Simulation summary

formula	system	method	remark	result
the reaction (CH3)2NNH2* + O* → CH3N(CH2)NH2* + OH* on Mo(110) precovered with 10.7 O per nm²	1.12 nm² cell	optB88-vdW//rev-vdW-DF2	the same calculation in rev-vdW-DF2 missed its lab check on clean surfaces' barriers; the layer rearranges into a higher form than its reference, and a lower one may exist; the layer has a lower arrangement that the search missed	activation barrier from reactants adsorbed at infinite separation 2.09 eV
(CH3)3CNH2 adsorbate on Ir(111) with an existing adlayer of 1.9 C5H4Me per nm²	1.61 nm² cell	rev-vdW-DF2	this method missed its lab check on clean surfaces; the clean surface's cell may differ in width	coverage-induced change in adsorption energy from the clean surface (positive if weaker) 0.28 eV